DFT results

| Compound | Symmetry | Case | Functional | Remark | ΔE_sub [eV] |
|---|---|---|---|---|---|
| CaCu2GeS4 | #121 | Se substitutional on S, site fraction 1/16 | r2SCAN+D3(BJ)-ATM | doubtful: it includes the strain energy of another functional's geometry | 0.4 |
| gamma′-Ni3Al | #221 | Cu substitutional on Al, site fraction 1/8 | DFT (PBEsol) | - | 2.2 |
| Mg2Cd3S5 | R-3m | Al substituting for Cd (site 2 of 2), 1 in 9 | r2SCAN+SOC | doubtful | 0.1 |
| CoPdP | #129 | Mn substitutional on Co, site fraction 1/8 | hybrid DFT (HSE06) | - | 1.6 |
| MnCo2Al | Fm-3m | Fe substituting for Al, 1 in 8 | DFT (r2SCAN) | - | 0.8 |
| Ca2AgZn3Sn4 | #21 | Ga substitutional on Sn (site 2 of 3), site fraction 1/12 | SevenNet-l3i5 (machine-learned potential) | - | -0.2 |
| Ba4Ta2O9 | P63/m | S substituting for O (5-fold site), 1 in 18 | DFT (PBEsol) | - | 3.0 |
| NaLaOsH6 | #216 | Ca substitutional on Na, site fraction 1/8 | DFT (PBEsol) | - | -0.4 |